Calculated properties

| Crystal | Space group | System | Method | Remark | Result | experiment |
|---|---|---|---|---|---|---|
| SiH8 | No. 119 | under an applied pressure of 1 GPa | rev-vdW-DF2 | doubtful | CBM effective mass 0.73 m₀ | - |
| Pt3In | I4/mmm | - | DFT-r2SCAN | - | Debye temperature ΘD from the average sound velocity 226.5 K | Pt3In (Cu3Au type, Pm-3m): Debye temperature 272 K (calorimetric, extrapolated to 0 K) |
| Zn5Hg2Se2Te5 | No. 160 | - | DFT-HSE06 | doubtful: it includes the strain energy of another functional's geometry | formation energy -0.53 eV/atom | - |
| MgNiPtTi | No. 216 | - | DFT-r2SCAN | - | volume 14.5 A^3/atom | - |
| CdAuSrGe2 | No. 119 | - | DFT-r2SCAN | - | formation energy -0.46 eV/atom | - |
| OsNaOBr4 | No. 12 | - | TASK | doubtful: the average over energy may be far from the value at the Fermi level itself, and can even change the other way | DOS within ~0.2 eV of EF 0.827 states/eV per atom | - |
| AgCuPt2Mn4 | No. 21 | biaxial ε∥ = +3%, (001) plane | PET-OMat-S (machine-learned potential) | - | volume 15.5 A^3/atom | - |
| InPd2Zr2P | No. 122 | biaxial ε∥ = +2.25%, (100) plane | DFT-r2SCAN | - | median energy of optical transitions 2.588 eV; E(ε) − E(0) 10.79 meV atom⁻¹; mean biaxial stress (tension positive) 3.823 GPa | - |